ScNbNi2 in Pm, +1.2% strain applied along the [100] axis; DFT (PBEsol); longest Sc bond length in the first coordination shell: 2.678 Å; average strain perpendicular to the loading direction: -0.398 %
Sc2AlGaO6 in Cm, at 8 GPa; DFT (PBEsol); longest Sc bond length in the first coordination shell: 2.194 Å; relative change in volume ΔV/V_0: -4.601 %